1. As2Se3 in the amorphous state, reaction As-As + HF → As-F + H-As of one molecule with one As-As bond, at one 2.46 Å bond picked as typical, with the attacked As bonded to 2 Se and 1 As, and the leaving As to 2 Se and 1 As at angles of 88° and 105° to the bond, before the molecule comes: r²SCAN+rVV10 (remark: a learned potential made the glass) Bader charge on the attacked As atom 0.35 e, QTAIM charge of the leaving As atom 0.36 e